[HSE06+D3(BJ)] C10H20N6NiO8S2 [P-1], at 1 GPa (remark: doubtful: the cell isn't fully relaxed): computed band gap Eg = 3.67 eV
[HSE06] Zn4CdTe5 [R-3m, No. 166]: computed band gap Eg = 0.00 eV
[HSE06+D3(BJ)] C14H20MnN2S10 [P-1]: computed band gap Eg = 2.31 eV
[r²SCAN+D3(BJ)] C10H8N6 [P21], at 1 GPa: computed band gap Eg = 3.98 eV